Computed values

| compound | symmetry | system | method | shortest bond length of O at the dislocation core in the 0 charge state [angstrom] | Löwdin charge on O at the dislocation core in charge state 0 [e] | separation between the most favourable binding site and the centre of the dislocation core in charge state 0 [angstrom] | excess Voronoi volume, in the undecorated dislocation core, of the lowest-energy site for defect charge 0 [%] |
|---|---|---|---|---|---|---|---|
| aluminum nitride | P63mc, hexagonal | interstitial O at the threading mixed (a+c) dislocation, Burgers vector 1/3⟨11-23⟩, line along [0001], glide plane (1-100), lowest core structure found, one defect per 10.0 Å of line | r2SCAN meta-GGA | 1.78 | -0.82 | 3.7 | 5.1 |